[PET-OMat-S (machine-learned potential)] HfPdCoSi2 [I-4m2]: shear modulus (Hill average) = 74.33 GPa, Young's modulus (Hill average) = 195.0 GPa, elastic constant C11 = 234.5 GPa, elastic constant C12 = 138.3 GPa, elastic constant C13 = 128.6 GPa, elastic constant C33 = 302.1 GPa
[rVV10] ordered InSBr0.5I0.5 [Cm]: shear modulus (Hill average) = 8.76 GPa, Young's modulus (Hill average) = 23.13 GPa, Poisson's ratio (Hill average) = 0.320
[MACE-MPA-0 (machine-learned potential)] Ta4NbTi [F-43m]: shear modulus (Hill average) = 52.89 GPa, Young's modulus (Hill average) = 144.0 GPa, elastic constant C11 = 237.7 GPa, elastic constant C12 = 140.6 GPa, elastic constant C44 = 56.02 GPa, Poisson's ratio (Hill average) = 0.361
[PET-OMAD-S (machine-learned potential)] ordered Cs1.5Rb0.5CuAs0.5P0.5 [Pm]: shear modulus (Hill average) = 7.10 GPa, Young's modulus (Hill average) = 18.88 GPa, highest zone-centre vibration of the computed cell = 353.6 cm⁻¹, Poisson's ratio (Hill average) = 0.330, longitudinal speed of sound in a polycrystal = 2.434 km/s, transverse speed of sound in a polycrystal = 1.227 km/s
[MACE-MPA-0 (machine-learned potential)] RuBaP [P4/nmm]: shear modulus (Hill average) = 16.99 GPa, Young's modulus (Hill average) = 43.84 GPa, elastic constant C11 = 117.3 GPa, elastic constant C12 = 40.94 GPa, elastic constant C13 = 9.41 GPa, elastic constant C33 = 32.57 GPa
[Stillinger-Weber (force field)] ordered ZnS0.8Te0.2 [R3m]: shear modulus (Hill average) = 34.88 GPa, Young's modulus (Hill average) = 94.33 GPa, elastic constant C11 = 184.4 GPa, elastic constant C12 = 95.15 GPa, elastic constant C13 = 72.30 GPa, elastic constant C33 = 130.9 GPa
[MACE-MPA-0 (machine-learned potential)] MgY3C [Pm-3m]: shear modulus (Hill average) = 38.72 GPa, Young's modulus (Hill average) = 96.82 GPa, elastic constant C11 = 108.6 GPa, elastic constant C12 = 42.62 GPa, elastic constant C44 = 43.08 GPa, Poisson's ratio (Hill average) = 0.250
[PET-OMat-S (machine-learned potential)] NiTa3 [P4/mmm]: shear modulus (Hill average) = 43.85 GPa, Young's modulus (Hill average) = 122.3 GPa, elastic constant C11 = 237.4 GPa, elastic constant C12 = 206.5 GPa, elastic constant C13 = 144.9 GPa, elastic constant C33 = 271.1 GPa
[PET-OMAD-S (machine-learned potential)] InCuO2 [C2/m]: shear modulus (Hill average) = 32.43 GPa, Young's modulus (Hill average) = 89.94 GPa, Poisson's ratio (Hill average) = 0.387, longitudinal speed of sound in a polycrystal = 5.237 km/s, transverse speed of sound in a polycrystal = 2.252 km/s, elastic Debye temperature = 316.9 K
[GFN1-xTB (tight binding)] Ga3BP4 [Amm2]: shear modulus (Hill average) = 39.78 GPa, Young's modulus (Hill average) = 102.9 GPa, Poisson's ratio (Hill average) = 0.293, Vickers hardness (empirical estimate) = 6.007 GPa, longitudinal speed of sound in a polycrystal = 6.159 km/s, transverse speed of sound in a polycrystal = 3.330 km/s
[MACE-MPA-0 (machine-learned potential)] TiFe4Pd [F-43m]: shear modulus (Hill average) = 83.26 GPa, Young's modulus (Hill average) = 213.2 GPa, elastic constant C11 = 254.2 GPa, elastic constant C12 = 115.1 GPa, elastic constant C44 = 93.92 GPa, Poisson's ratio (Hill average) = 0.280
[PET-OMat-S (machine-learned potential)] MnFe3Co2Ni2 [C222]: shear modulus (Hill average) = 67.75 GPa, Young's modulus (Hill average) = 169.6 GPa, highest zone-centre vibration of the computed cell = 298.9 cm⁻¹, energy of mixing from Mn2CoNi and Fe2CoNi in the I-4m2 structure = 13.32 meV/atom, Poisson's ratio (Hill average) = 0.251, longitudinal speed of sound in a polycrystal = 4.914 km/s
[PET-OMat-S (machine-learned potential)] ScRh2Pt [P4/mmm]: shear modulus (Hill average) = 92.89 GPa, Young's modulus (Hill average) = 238.4 GPa, elastic constant C11 = 270.5 GPa, elastic constant C12 = 139.6 GPa, elastic constant C13 = 142.2 GPa, elastic constant C33 = 259.9 GPa
[PET-MAD-S 1.6 (machine-learned potential)] CuAuPtTi [I-4m2]: shear modulus (Hill average) = 53.68 GPa, Young's modulus (Hill average) = 145.8 GPa, elastic constant C11 = 206.1 GPa, elastic constant C12 = 142.9 GPa, elastic constant C13 = 149.3 GPa, elastic constant C33 = 255.1 GPa
[DFT-PBEsol] ThCdAg2Te4 [P2/m]: shear modulus (Hill average) = 15.20 GPa, Young's modulus (Hill average) = 41.64 GPa, Poisson's ratio (Hill average) = 0.370, longitudinal speed of sound in a polycrystal = 3.036 km/s, transverse speed of sound in a polycrystal = 1.380 km/s, elastic Debye temperature = 152.8 K
[PET-OMat-S (machine-learned potential)] BaIrTe [P-6m2]: shear modulus (Hill average) = 13.06 GPa, Young's modulus (Hill average) = 36.72 GPa, elastic constant C11 = 103.6 GPa, elastic constant C12 = 94.98 GPa, elastic constant C13 = 33.42 GPa, elastic constant C33 = 83.14 GPa
[PET-OMat-S (machine-learned potential)] Y6AsPS4 [C2/m]: shear modulus (Hill average) = 46.25 GPa, Young's modulus (Hill average) = 117.7 GPa, highest zone-centre vibration of the computed cell = 291.2 cm⁻¹, energy of mixing from Y3AsS2 and Y3PS2 in the P-3m1 structure = 1.156 meV/atom, Poisson's ratio (Hill average) = 0.272, longitudinal speed of sound in a polycrystal = 5.532 km/s
[DFT-PBEsol] Ag2AlBSe4 [I-4]: shear modulus (Hill average) = 17.69 GPa, Young's modulus (Hill average) = 49.05 GPa, elastic constant C11 = 95.87 GPa, elastic constant C12 = 62.88 GPa, elastic constant C13 = 61.73 GPa, elastic constant C33 = 84.98 GPa
[DFT (LDA)] Cs4Cd2SnSi [Amm2]: shear modulus (Hill average) = 5.87 GPa, Young's modulus (Hill average) = 15.66 GPa, Poisson's ratio (Hill average) = 0.333, longitudinal speed of sound in a polycrystal = 2.223 km/s, transverse speed of sound in a polycrystal = 1.112 km/s
[PET-OMat-S (machine-learned potential)] YLaS2 [R3m]: shear modulus (Hill average) = 44.71 GPa, Young's modulus (Hill average) = 113.0 GPa, elastic constant C11 = 126.5 GPa, elastic constant C12 = 48.17 GPa, elastic constant C13 = 58.14 GPa, elastic constant C33 = 139.5 GPa
[DFT-PBEsol] ordered AgSn0.5Ge0.5Cl3 [R3]: shear modulus (Hill average) = 1.72 GPa, Young's modulus (Hill average) = 4.96 GPa, elastic constant C11 = 22.06 GPa, elastic constant C12 = 18.82 GPa, elastic constant C13 = 9.89 GPa
[PET-OMAD-S (machine-learned potential)] YPdZn [Cmcm]: shear modulus (Hill average) = 37.46 GPa, Young's modulus (Hill average) = 99.51 GPa, Poisson's ratio (Hill average) = 0.328, longitudinal speed of sound in a polycrystal = 4.374 km/s, transverse speed of sound in a polycrystal = 2.213 km/s, elastic Debye temperature = 277.4 K
[MACE-MPA-0 (machine-learned potential)] RuTi3CN [Imm2]: shear modulus (Hill average) = 83.30 GPa, Young's modulus (Hill average) = 214.8 GPa, Poisson's ratio (Hill average) = 0.289, longitudinal speed of sound in a polycrystal = 6.770 km/s, transverse speed of sound in a polycrystal = 3.686 km/s, elastic Debye temperature = 531.5 K
[MACE-MPA-0 (machine-learned potential)] PdTl2Cl3Br [Amm2]: shear modulus (Hill average) = 5.48 GPa, Young's modulus (Hill average) = 14.09 GPa, Poisson's ratio (Hill average) = 0.285, longitudinal speed of sound in a polycrystal = 1.955 km/s, transverse speed of sound in a polycrystal = 1.072 km/s, elastic Debye temperature = 108.9 K
[PET-OMAD-S (machine-learned potential)] ordered Sr0.5Ca0.5RuGe [P4mm]: shear modulus (Hill average) = 36.31 GPa, Young's modulus (Hill average) = 88.80 GPa, elastic constant C11 = 140.7 GPa, elastic constant C12 = 38.37 GPa, elastic constant C13 = 32.11 GPa, elastic constant C33 = 52.14 GPa
[MACE-MPA-0+D3(BJ) (machine-learned potential)] ordered Sr0.75Ca0.25O [Cmmm]: shear modulus (Hill average) = 63.56 GPa, Young's modulus (Hill average) = 155.4 GPa, Poisson's ratio (Hill average) = 0.223, longitudinal speed of sound in a polycrystal = 6.170 km/s, transverse speed of sound in a polycrystal = 3.684 km/s, elastic Debye temperature = 479.1 K
[PET-MAD-S 1.6+D3(BJ) (machine-learned potential)] PdCs2H3Cl [Amm2] (remark: doubtful: it relaxed to a cell whose proportions differ from the given one's by over 8%): shear modulus (Hill average) = 10.47 GPa, Young's modulus (Hill average) = 25.01 GPa, Poisson's ratio (Hill average) = 0.194, longitudinal speed of sound in a polycrystal = 2.555 km/s, transverse speed of sound in a polycrystal = 1.574 km/s, elastic Debye temperature = 181.7 K
[MACE-MPA-0 (machine-learned potential)] Ru3P2 [P-3m1]: shear modulus (Hill average) = 78.22 GPa, Young's modulus (Hill average) = 212.6 GPa, elastic constant C11 = 367.6 GPa, elastic constant C12 = 234.6 GPa, elastic constant C13 = 190.7 GPa, elastic constant C33 = 311.3 GPa
[DFT-PBEsol] ordered In0.6Al0.4As0.2Sb0.8 [R3m]: shear modulus (Hill average) = 24.10 GPa, Young's modulus (Hill average) = 62.09 GPa, elastic constant C11 = 85.14 GPa, elastic constant C12 = 33.25 GPa, elastic constant C13 = 27.64 GPa, elastic constant C33 = 92.30 GPa
[rVV10] Sc3BiSeTe5 [Cm]: shear modulus (Hill average) = 18.65 GPa, Young's modulus (Hill average) = 46.82 GPa, Poisson's ratio (Hill average) = 0.255
[MACE-MPA-0 (machine-learned potential)] Mn3Cd3Se4Te2 [P3m1] (remark: not the ground state): shear modulus (Hill average) = 13.39 GPa, Young's modulus (Hill average) = 36.14 GPa, elastic constant C11 = 61.01 GPa, elastic constant C12 = 31.10 GPa, elastic constant C13 = 27.66 GPa, elastic constant C33 = 65.60 GPa
[PET-OMAD-S (machine-learned potential)] Y2RhGe [Amm2]: shear modulus (Hill average) = 33.94 GPa, Young's modulus (Hill average) = 90.54 GPa, Poisson's ratio (Hill average) = 0.334, longitudinal speed of sound in a polycrystal = 4.464 km/s, transverse speed of sound in a polycrystal = 2.230 km/s, elastic Debye temperature = 267.9 K